Simulation summary

| compound | space group | case | experiment | functional | remark | result |
|---|---|---|---|---|---|---|
| BaPd2PAs | P4mm | Sr substituting for Ba, 25% Sr | - | PBEsol | doubtful | density of states within about 0.4 eV of the Fermi level 0.399 states/eV per atom |
| (110) TaVC2 surface | P4/mmm, #123 | 10.8 Å thick film | - | revPBE+SOC | - | density of states within about 0.2 eV of the Fermi level 0.516 states/eV per atom |
| (11-20) ordered CdS0.5Te0.5 surface | R3m, #160 | 4.4 Å thick film | - | PET-OMAD-S (machine-learned potential) | - | surface energy 0.22 J/m² |
| ordered FeSe0.25S0.75 | - | nanosheet | - | SevenNet-0 (machine-learned potential) | - | energy of formation -0.51 eV per atom |
| (100) rutile-type tungsten dioxide surface | - | 10.0 Å thick film | - | AM05 | - | surface energy 1.68 J/m² |
| NaAlSi | P4/nmm | (100) surface, 8.1 Å film | - | LDA | - | surface energy 0.75 J/m² |
| ordered Sn0.5Si0.5O2 | Cmmm, #65 | - | - | LDA | - | computed band gap 2.49 eV |
| (100) ZrTaIr2Si2 surface | Pmn2_1, #31 | 5.8 Å thick film | - | PBE | - | density of states within about 0.2 eV of the Fermi level 0.877 states/eV per atom |
| (100) YNi2Si2 surface | I4/mmm, #139 | 7.8 Å thick film | - | PBEsol | - | mean distance to the nearest neighbour 2.370 Å; distance between the film's outermost nuclei 6.166 Å; shortest distance between two atoms 2.206 Å |
| Y3AlO6 | R3, #146 | - | - | PBE | doubtful: it includes the strain energy of another functional's geometry | energy of formation -3.32 eV per atom |
| Ta3NbAs4O20 | Pm | - | - | SevenNet-0+D3(BJ) (machine-learned potential) | - | highest zone-centre vibration of the computed cell 1060 cm⁻¹; energy of mixing from TaAsO5 and NbAsO5 in the Pnma structure 0.069 meV/atom |
| Lu3ScOs8 | P3m1, #156 | - | - | PBEsol | - | volume 16.8 Å³ per atom |
| Hf3GeO8 | P-43m, #215 | neutral missing hafnium atom (V_Hf), supercell size: 24 atoms | - | WC | - | net spin moment of the cell 4 μB; largest spin moment on one atom 0.586 μB |
| (11-20) ordered Ga0.75Al0.25As surface | P3m1, #156 | 10.1 Å thick film | Ga0.75Al0.25As (alloy, F-43m): band gap 1.81 eV (film, 300 K, direct, reflectivity) | PBE0@PBE | - | computed band gap 2.52 eV |
| (100) anti-Ruddlesden–Popper Ca4As2O surface | I4/mmm, #139 | 11.2 Å thick film | - | WC | doubtful: so small a gap may close between the k-points | computed band gap 0.05 eV |
| (110) ordered Mg0.5Zn0.5Se surface | P4/mmm, #123 | 13.6 Å thick film | - | PBE | doubtful | density of states within about 0.2 eV of the Fermi level 0.090 states/eV per atom |